DFT results

r2SCAN molecular dynamics gives a primary N recoil in disilicon dinitride oxide (sinoite lattice with c < b < a, 3-fold Si-coordinated site, cell size 200 atoms, temperature 0 K, [-0.36 -1 0.1] knock-on, 69° off the vector to a bonded neighbour, O atom 4.1 Å ahead with a lateral offset of 0.2 Å) a farthest excursion of the struck atom (after a recoil of 11.9 eV) of 1.81 Å, a farthest excursion of the struck atom (after a recoil of 14.3 eV) of 2.25 Å, a farthest excursion of the struck atom (after a recoil of 15.7 eV) of 2.71 Å and a farthest excursion of the struck atom (after a recoil of 17.2 eV) of 4.18 Å.
optB88-vdW//rev-vdW-DF2 gives C2 adsorbed on Al/Cu-terminated η2-CuAl(001) (axes b < c < a) (remark: the same calculation in rev-vdW-DF2 missed its lab check) a formation energy (against CH4(g) and H2(g)) of 3.93 eV.
HSE06 predicts that a defect pair of substitutional chlorine on the oxygen site and substitutional lanthanum on the zirconium site (ClO–LaZr) in monoclinic zirconia (P2$_{1}$/c) (charge -1, spin 1/2, on the O site with 3 Zr at a mean 2.09 Å, about C1 symmetry, nucleus: Zr with 7 O at 2.05 to 2.28 Å, 5.57 Å from the atom with the most spin) (remark: hardly checked against measurements for such a metal; much of the isotropic part may be the PAW potential's error; the isotropic part is numerically unsure by about 3 MHz; the orbital term is left out, and may be large; the isotropic part lacks core polarization) has a principal ⁹¹Zr hyperfine value (smallest in size) of -4.46 MHz, a principal ⁹¹Zr hyperfine value (middle in size) of -5.17 MHz and a principal ⁹¹Zr hyperfine value (largest in size) of -5.51 MHz.
HSE06-D3(BJ)//r2SCAN+rVV10 predicts that the etch step (*N)2(*NH)GaBr → the surface without it + GaBr(g) (GaBr leaving; once the site has reacted with 1 HBr) on bare (10$\bar{1}$0) surface of GaN (cell area 0.99 nm²) (remark: not checked against measurements; it's only for a move to another site) has a reaction energy (to the adsorbed products, before desorption) of 3.65 eV.
PBEsol ΔSCF on r2SCAN+rVV10 geometries gives an N atom (in H3N2; bonded to H and N, and to Sn of the surface; accepting 2 H bonds from O) of the adsorbed product of the step OH* + N2H4 → NHNH2* + H2O on rutile SnO$_{2}$(110) hydroxylated to 4.7 terminal OH and 4.7 bridging OH per nm² (θ = 0.78 nm⁻²) (remark: not checked against measurements; the product may have lower forms) a core-level N 1s binding-energy shift (relative to N bonded to 2 H and N in gaseous N2H4) of -1.90 eV.
rev-vdW-DF2 predicts that the reaction ZrF$_{4}$* + H* → ZrF$_{3}$* + HF* on Al-terminated D023-ZrAl$_{3}$(110) has a Zr-F distance in the transition state (breaking bond) of 3.74 Å, a F-H distance in the transition state (forming bond) of 1.12 Å, a magnitude of the transition state's imaginary frequency (rigid slab) of 701 cm-1, a net Bader charge on the adsorbate in the transition state of -1.19 e and a zero-point correction to the forward barrier of -0.06 eV.
r2SCAN on r2SCAN+rVV10 geometries predicts that an N atom (bonded to O and Si of the surface; accepting an H bond from O) of adsorbed atomic N on a-SiO$_{2}$ (4.1 OH/nm²) (θ = 0.69 nm⁻²) (remark: one small patch, and a learned potential made the glass; the surface is metastable, as it has a lower form; a bond of the surface opens; less sure, as electrons probably drifted into a level that the hole pulls down) has a Bader charge of N (with the core hole, counting its charge) of -0.62 e, a local spin moment of N (with the core hole) of 0.24 μB and an adsorbate's gain of Bader electrons with the core hole (which overstates the charge transfer) of 0.97.
harmonic transition-state theory on r2SCAN+rVV10//rev-vdW-DF2 predicts that Ni(tmeda)Cl$_{2}$* + Zn* -> Ni(tmeda)Cl* + ZnCl* on the (111) surface of nickel (tmeda: tetramethylethylenediamine) (remark: the same calculation in rev-vdW-DF2 missed its lab check on barriers; only an estimate, as no saddle converged) has a log10 of the forward rate constant in s⁻¹ (200 °C, per site at unit coverages) of 10.2, a log10 of the forward rate constant in s⁻¹ (300 °C, per site at unit coverages) of 10.6, a log10 of the forward rate constant in s⁻¹ (400 °C, per site at unit coverages) of 10.8 and a log10 of the backward rate constant in s⁻¹ (300 °C, per site at unit coverages) of 2.9.